Computed values

Ta adatom (single, isolated) on monolayer h-BN | transition-state theory on r²SCAN+rVV10 (remark: this method missed its lab check on barriers; assumes that the spin changes freely along the path; functionals disagree on its spin) | single-path hopping rate in the most favorable direction at 25 °C: 4.1e+08 s⁻¹ | single-path hopping rate in the most favorable direction at 100 °C: 1.7e+09 s⁻¹ | single-path hopping rate in the most favorable direction at 250 °C: 8.5e+09 s⁻¹ | single-path hopping rate in the most favorable direction at 400 °C: 2.1e+10 s⁻¹
yttrium adatom on nickel (111) | transition-state theory on RPBE (remark: the same calculation in r2SCAN+rVV10 missed its lab check on barriers; only a scale, as the barrier is under 3 kT) | single-path hopping rate in the most favorable direction at 25 °C: 1.2e+11 s⁻¹ | single-path hopping rate in the most favorable direction at 100 °C: 1.9e+11 s⁻¹ | single-path hopping rate in the most favorable direction at 250 °C: 3.4e+11 s⁻¹ | single-path hopping rate in the most favorable direction at 400 °C: 4.6e+11 s⁻¹